Computed values

At the r2SCAN+rVV10 level, one H2O molecule on free-standing monolayer h-BN with a ten-atom hole (two fused rings) whose 8 rim atoms each carry one H (the relaxed defect's two sides differ, and one is called the upper, at the transition state for passing through) (remark: the molecule can also react with the sheet) shows a height of its centre of mass above the sheet's mid-plane of -0.31 Å, a centre-of-mass distance from the centre of the defect measured parallel to the sheet of 0.24 Å, an acute angle between the line from the molecule's O to the mean of its H and the sheet's normal of 46 degrees, a molecular Bader charge of 0.00 e, a shortest O(molecule)–H(sheet) distance of 2.09 Å and a shortest distance from the molecule's H to the sheet's H of 2.08 Å.
According to r2SCAN+rVV10, one H2 molecule on free-standing monolayer 1H-MoS2 with one S vacancy in the upper face (dissociated and chemisorbed) (remark: one such state, which may not be the lowest) has a height of its centre of mass above the sheet's mid-plane of 1.11 Å, a centre-of-mass distance from the centre of the defect measured parallel to the sheet of 0.18 Å, a Bader charge of the molecule's atoms together of -0.57 e, a shortest H(molecule)–Mo(sheet) distance of 1.76 Å, a H-H distance between the molecule's formerly bonded atoms of 1.665 Å and a displacement of the most displaced sheet atom of 0.15 Å.